DFT results

orthorhombic (oIII, Pca2_1) Hf0.5Zr0.5O2 with 1.56% of its oxygen sites left vacant without charge compensation (epitaxial constraint: polar phase (111), biaxial strain -2%, orientation of lowest energy for this phase, 1 SQS, Hf16Zr16O63) was studied in DFT-r2SCAN (remark: not checked against measurements), where its shortest edge of the pseudocubic cell equals 5.025 Å, its middle edge of the pseudocubic cell equals 5.035 Å and its longest edge of the pseudocubic cell equals 5.217 Å.